Relaxed structures from a DFT study of interstitial F in In2O3 (Ia-3)

They can include metastable forms, forms that only their symmetry keeps from distorting, and reference structures, such as a clean host or a free molecule. Many lattices were held, and may come from another functional. Learned potentials proposed many of the starting structures, and made any amorphous part.

A supercell with the defect (1 F, 32 In and 48 O atoms, net moment 1 μB), relaxed in r2SCAN:
81
Lattice="0 10.157 0 0 0 -10.157 -10.157 0 0" pbc="T T T"
In -5.093 5.097 -10.139
In -0.011 5.102 -10.141
In -2.531 7.273 -10.138
In -5.059 10.149 -10.14
O -6.486 1.386 -9.249
O -3.663 3.754 -9.184
O -8.727 6.449 -9.173
O -1.424 8.821 -9.192
O -8.854 9.281 -8.914
O -0.979 1.441 -8.84
O -9.203 3.661 -8.82
O -4.121 6.517 -8.807
O -3.739 0.979 -8.727
O -6.434 4.114 -8.722
O -1.339 6.064 -8.716
O -6.058 8.786 -8.719
In -5.083 2.543 -7.971
In -10.081 7.66 -7.939
In -7.38 0.116 -7.766
In -2.172 0.003 -7.636
In -7.987 5.067 -7.605
In -2.884 5.084 -7.619
In -0.023 2.546 -7.281
In -5.068 7.606 -7.251
F -8.001 8.523 -6.719
O -8.838 1.012 -6.535
O -6.071 1.328 -6.464
O -1.374 4.087 -6.507
O -6.444 6.04 -6.495
O -3.702 9.203 -6.511
O -4.141 3.63 -6.409
O -9.293 6.364 -6.416
O -0.949 8.728 -6.426
O -1.431 1.327 -6.044
O -8.737 3.707 -6.034
O -3.652 6.405 -6.042
O -6.095 8.562 -5.5
In -4.951 0.121 -5.075
In -7.618 2.18 -5.081
In -2.536 2.89 -5.082
In -0.033 5.031 -5.062
In -5.091 5.074 -5.073
In -7.699 7.17 -5.05
In -2.524 7.956 -5.091
In -10.127 10.134 -5.101
O -3.605 1.375 -4.062
O -6.507 3.723 -4.111
O -1.444 6.409 -4.1
O -8.73 8.792 -4.098
O -9.184 1.412 -3.754
O -6.391 0.984 -3.658
O -0.984 3.641 -3.727
O -3.741 4.116 -3.651
O -6.053 6.449 -3.695
O -4.09 8.729 -3.732
O -1.343 9.192 -3.665
O -8.849 6.004 -3.624
In -5.08 2.56 -2.857
In -0.015 7.613 -2.889
In -7.947 10.148 -2.559
In -7.273 5.074 -2.521
In -2.208 5.083 -2.524
In -2.874 10.144 -2.522
In -10.145 2.549 -2.206
In -5.084 7.614 -2.198
O -1.354 0.997 -1.453
O -8.826 4.133 -1.416
O -3.745 6.051 -1.408
O -9.192 8.73 -1.39
O -6.407 9.198 -1.402
O -4.111 1.425 -1.332
O -6.047 3.673 -1.328
O -0.975 6.51 -1.334
O -8.729 1.36 -1.005
O -1.423 3.747 -0.965
O -3.651 8.812 -0.96
O -6.509 6.438 -0.944
In -0.048 0.008 -0.081
In -2.547 2.216 0
In -7.638 2.91 -0.016
In -7.629 7.984 -0.009

A supercell with the defect (1 F, 32 In and 48 O atoms, net moment 1 μB), relaxed in HSE06:
81
Lattice="0 10.157 0 0 0 -10.157 -10.157 0 0" pbc="T T T"
In -5.094 5.098 -10.14
In -0.013 5.101 -10.144
In -2.531 7.276 -10.139
In -5.058 10.15 -10.14
O -6.487 1.387 -9.247
O -3.665 3.754 -9.18
O -8.73 6.448 -9.168
O -1.425 8.823 -9.185
O -8.856 9.272 -8.913
O -0.988 1.443 -8.842
O -9.198 3.665 -8.822
O -4.114 6.514 -8.812
O -3.742 0.985 -8.729
O -6.433 4.109 -8.722
O -1.34 6.065 -8.721
O -6.063 8.792 -8.71
In -5.084 2.541 -7.97
In -10.087 7.658 -7.939
In -7.388 0.121 -7.773
In -2.177 0.004 -7.636
In -7.986 5.068 -7.605
In -2.881 5.081 -7.622
In -0.025 2.548 -7.285
In -5.06 7.601 -7.261
F -7.996 8.562 -6.678
O -8.842 1.024 -6.54
O -6.076 1.316 -6.461
O -1.374 4.082 -6.507
O -6.445 6.05 -6.495
O -3.707 9.198 -6.51
O -4.138 3.629 -6.41
O -9.289 6.365 -6.416
O -0.956 8.728 -6.427
O -1.43 1.326 -6.053
O -8.738 3.711 -6.04
O -3.653 6.404 -6.05
O -6.086 8.55 -5.486
In -4.945 0.123 -5.068
In -7.62 2.182 -5.082
In -2.534 2.887 -5.084
In -0.036 5.031 -5.064
In -5.092 5.072 -5.074
In -2.524 7.956 -5.087
In -10.122 10.129 -5.106
In -7.71 7.165 -5.048
O -3.602 1.374 -4.061
O -6.507 3.722 -4.108
O -1.445 6.407 -4.094
O -8.731 8.79 -4.085
O -9.175 1.407 -3.757
O -6.389 0.989 -3.657
O -0.987 3.64 -3.731
O -3.742 4.109 -3.654
O -6.058 6.444 -3.695
O -4.077 8.733 -3.726
O -1.337 9.186 -3.67
O -8.852 6.006 -3.624
In -5.079 2.56 -2.856
In -0.017 7.615 -2.885
In -7.945 10.147 -2.557
In -7.275 5.074 -2.521
In -2.212 5.083 -2.525
In -2.869 10.141 -2.523
In -10.146 2.546 -2.211
In -5.081 7.615 -2.201
O -1.35 0.996 -1.453
O -8.828 4.126 -1.416
O -3.746 6.057 -1.407
O -9.188 8.732 -1.386
O -6.407 9.191 -1.397
O -4.103 1.425 -1.334
O -6.053 3.677 -1.331
O -0.982 6.508 -1.334
O -8.731 1.361 -1.009
O -1.425 3.746 -0.975
O -3.653 8.815 -0.96
O -6.509 6.438 -0.947
In -0.046 0.009 -0.077
In -2.548 2.218 -0.003
In -7.639 2.911 -0.019
In -7.631 7.983 -0.009

A supercell with the defect (1 F, 32 In and 48 O atoms, net moment 1 μB), relaxed in PBEsol:
81
Lattice="0 10.157 0 0 0 -10.157 -10.157 0 0" pbc="T T T"
In -5.071 0.002 -10.141
In -10.147 5.093 -10.149
In -5.076 5.086 -10.147
In -2.517 7.276 -10.139
O -6.491 1.344 -9.181
O -3.657 3.74 -9.182
O -8.718 6.451 -9.176
O -1.389 8.822 -9.186
O -8.777 9.285 -8.919
O -0.976 1.438 -8.834
O -9.185 3.657 -8.827
O -4.099 6.503 -8.805
O -6.046 8.732 -8.78
O -3.728 0.972 -8.729
O -6.419 4.112 -8.728
O -1.331 6.055 -8.731
In -5.084 2.533 -7.958
In -10.096 7.653 -7.943
In -2.182 0.006 -7.631
In -7.97 5.058 -7.619
In -2.87 5.075 -7.616
In -7.278 10.116 -7.587
In -0.007 2.546 -7.285
In -5.049 7.608 -7.257
F -8.655 8.673 -6.554
O -8.793 1.055 -6.539
O -1.358 4.075 -6.5
O -6.44 6.06 -6.504
O -3.701 9.195 -6.491
O -6.033 1.401 -6.413
O -4.119 3.652 -6.416
O -9.278 6.314 -6.444
O -1.054 8.693 -6.431
O -1.396 1.312 -6.053
O -8.724 3.713 -6.035
O -3.647 6.406 -6.039
O -6.296 8.792 -5.947
In -7.594 2.195 -5.075
In -2.533 2.864 -5.091
In -0.013 5.029 -5.051
In -5.082 5.082 -5.075
In -7.64 7.285 -5.12
In -2.536 7.942 -5.051
In -10.082 10.094 -5.139
In -5.016 0.031 -5.046
O -3.621 1.345 -4.083
O -6.492 3.74 -4.103
O -1.427 6.398 -4.087
O -8.677 8.804 -4.015
O -9.168 1.407 -3.762
O -0.979 3.634 -3.732
O -3.728 4.105 -3.658
O -8.81 6.047 -3.673
O -6.041 6.504 -3.735
O -4.065 8.734 -3.706
O -1.3 9.18 -3.67
O -6.387 0.989 -3.64
In -5.06 2.554 -2.867
In -10.147 7.603 -2.882
In -7.934 0.021 -2.528
In -7.264 5.094 -2.545
In -2.197 5.07 -2.523
In -2.85 10.141 -2.529
In -10.13 2.546 -2.213
In -5.063 7.616 -2.192
O -1.332 0.991 -1.442
O -8.805 4.13 -1.424
O -3.728 6.05 -1.407
O -9.187 8.739 -1.365
O -6.394 9.195 -1.418
O -4.094 1.418 -1.337
O -6.04 3.668 -1.336
O -0.959 6.501 -1.337
O -8.721 1.369 -0.999
O -1.407 3.739 -0.97
O -6.491 6.428 -0.966
O -3.639 8.816 -0.946
In -0.014 0.026 -0.046
In -2.541 2.209 -0.005
In -7.607 2.885 0
In -7.601 7.977 -0.019

A supercell with the defect (1 F, 32 In and 48 O atoms, net moment 1 μB), relaxed in RPBE:
81
Lattice="0 10.157 0 0 0 -10.157 -10.157 0 0" pbc="T T T"
In -5.096 5.103 -10.132
In -0.011 5.106 -10.138
In -2.533 7.27 -10.132
In -5.054 10.148 -10.139
O -6.485 1.382 -9.257
O -3.654 3.765 -9.185
O -8.714 6.445 -9.176
O -1.428 8.827 -9.199
O -8.853 9.302 -8.919
O -0.974 1.451 -8.85
O -9.207 3.652 -8.824
O -4.128 6.535 -8.804
O -3.74 0.981 -8.718
O -6.432 4.117 -8.71
O -1.332 6.068 -8.701
O -6.053 8.779 -8.728
In -5.083 2.548 -7.975
In -10.077 7.664 -7.947
In -7.357 0.109 -7.753
In -2.165 0.005 -7.64
In -7.993 5.064 -7.6
In -2.886 5.088 -7.616
In -0.022 2.543 -7.28
In -5.077 7.613 -7.232
F -8.063 8.498 -6.748
O -8.835 1.006 -6.541
O -6.067 1.349 -6.461
O -1.37 4.085 -6.516
O -6.439 6.028 -6.501
O -3.7 9.207 -6.523
O -4.143 3.62 -6.403
O -9.308 6.36 -6.41
O -0.947 8.719 -6.425
O -1.435 1.321 -6.042
O -8.73 3.707 -6.028
O -3.642 6.397 -6.034
O -6.116 8.587 -5.526
In -4.952 0.116 -5.082
In -7.614 2.176 -5.08
In -2.537 2.889 -5.086
In -0.036 5.023 -5.055
In -5.091 5.07 -5.073
In -2.518 7.955 -5.098
In -10.124 10.132 -5.103
In -7.688 7.171 -5.05
O -3.595 1.365 -4.064
O -6.519 3.728 -4.108
O -1.454 6.402 -4.098
O -8.719 8.796 -4.098
O -9.185 1.418 -3.759
O -0.988 3.628 -3.728
O -6.049 6.453 -3.698
O -4.086 8.715 -3.737
O -1.337 9.192 -3.658
O -6.382 0.98 -3.649
O -3.746 4.115 -3.641
O -8.853 6 -3.614
In -5.08 2.559 -2.856
In -0.014 7.608 -2.892
In -7.943 10.148 -2.56
In -7.271 5.072 -2.518
In -2.209 5.082 -2.52
In -2.873 10.144 -2.523
In -10.138 2.554 -2.205
In -5.085 7.612 -2.196
O -1.349 1.004 -1.471
O -8.833 4.139 -1.42
O -3.752 6.049 -1.411
O -9.19 8.721 -1.386
O -6.395 9.2 -1.415
O -4.11 1.432 -1.328
O -6.043 3.666 -1.319
O -0.975 6.521 -1.327
O -8.716 1.356 -1.006
O -1.429 3.755 -0.961
O -3.637 8.816 -0.963
O -6.52 6.434 -0.941
In -0.052 0.012 -0.094
In -2.547 2.219 -0.001
In -7.639 2.912 -0.013
In -7.623 7.992 -0.007
